Calculated properties

crystal; case; functional; remark; result
pair of neutral K and Zn atoms in vacuum; lowest electronic state found, spin-unrestricted; scalar-relativistic r²SCAN; -; "net number of unpaired electrons at 0.5 Å 3; net number of unpaired electrons at 0.6 Å 1; net number of unpaired electrons at 0.7 Å 1; net number of unpaired electrons at 0.8 Å 1; net number of unpaired electrons at 0.9 Å 1; net number of unpaired electrons at 1 Å 1"
an isolated pair of neutral Sc and Ti atoms; lowest electronic state found, spin-unrestricted; scalar-relativistic Hartree-Fock; unlike r2SCAN's; "net number of unpaired electrons at 0.9 Å 3; net number of unpaired electrons at 1.1 Å 5; net number of unpaired electrons at 1.2 Å 5; net number of unpaired electrons at 1.3 Å 5; net number of unpaired electrons at 1.4 Å 5; net number of unpaired electrons at 1.8 Å 5"
an isolated pair of neutral Zn and Pd atoms; lowest electronic state found, spin-unrestricted; scalar-relativistic r²SCAN; -; "net number of unpaired electrons at 0.8 Å 0.00; net number of unpaired electrons at 0.9 Å 0.00; net number of unpaired electrons at 1 Å 0.00; net number of unpaired electrons at 1.1 Å 0.00; net number of unpaired electrons at 1.2 Å 0.00; net number of unpaired electrons at 1.3 Å 0.00"